Computed values

| Crystal | Functional | Remark | Ec − EF at the interface [eV] | EF − Ev at the interface [eV] |
|---|---|---|---|---|
| 6H-SiC(0001)/RhPb2 interface | r2SCAN with HSE06 band edges | this method failed its lab check | 1.15 | 1.76 |